r²SCAN predicts that β-NaFeO2-type CdGeN₂ has a formation enthalpy of -0.11 eV per atom.
r²SCAN+D4 gives WO2ClF in Cc a formation enthalpy of -2.21 eV per atom.
r²SCAN predicts that Y₅Pd₂Cd in I4/mcm, no. 140 has a formation enthalpy of -0.56 eV per atom.
r²SCAN+rVV10 predicts that wurtzite-derived Zn₂PN₃ has a formation enthalpy of -0.60 eV per atom.
HSE gives Zr₂MoO₆ in P-1, no. 2 a formation enthalpy of -2.94 eV per atom.
r²SCAN gives Y₂CoAl₄Ge₂ in I4/mmm, no. 139 a formation enthalpy of -0.68 eV per atom.
r²SCAN gives orthorhombic KSCN a formation enthalpy of -0.53 eV per atom. Measurements on it find a formation enthalpy of -47.4 kcal/mol.
r²SCAN+rVV10 gives ZnAlAsS in Pmn2₁, no. 31 a formation enthalpy of -0.78 eV per atom.
r²SCAN+U gives BiCu₂O₄ in I4₁/a, no. 88 a formation enthalpy of -0.96 eV per atom.
r²SCAN+rVV10 predicts that Sc₃Se₄ in Cmmm, no. 65 has a formation enthalpy of -1.98 eV per atom.
r²SCAN+U gives CoIn₇V₈O₂₈ in P1, no. 1 a formation enthalpy of -2.17 eV per atom.
r²SCAN+rVV10 predicts that CeNi₂Ga in Pmma, no. 51 has a formation enthalpy of -0.49 eV per atom.
r²SCAN+rVV10 predicts that Rb₃Pd₄F₁₂ in Im-3m, no. 229 has a formation enthalpy of -2.01 eV per atom.
r²SCAN gives CaCd₂Zn in Cmcm, no. 63 a formation enthalpy of -0.30 eV per atom.
r²SCAN gives Fe₇Rh in Im-3m, no. 229 a formation enthalpy of -0.07 eV per atom.
r²SCAN gives Hg2Cd2ZnTe5 in I-4m2 a formation enthalpy of -0.41 eV per atom.
vdW-DF3-opt2 gives InSbSe in Pnma, no. 62 a formation enthalpy of -0.29 eV per atom.
r²SCAN predicts that DyPdZn in P-62m, no. 189 has a formation enthalpy of -0.79 eV per atom.
r²SCAN gives Co8Rh15MoS32 in R-3m a formation enthalpy of -0.61 eV per atom.
r²SCAN+rVV10 predicts that CsHoTe₂ in R-3m, no. 166 (no spin) has a formation enthalpy of -1.65 eV per atom.
r²SCAN gives Mn₃CoSi₄ in R3, no. 146 (no spin) a formation enthalpy of -0.28 eV per atom.
r²SCAN gives ReSi₁₇N₂₄ in Pm, no. 6 a formation enthalpy of -1.14 eV per atom.
r²SCAN gives CaNi₅Si₃ in Cmcm, no. 63 a formation enthalpy of -0.60 eV per atom.
GGA-PBEsol predicts that HoIn in Pm-3m, no. 221 has a formation enthalpy of -0.51 eV per atom.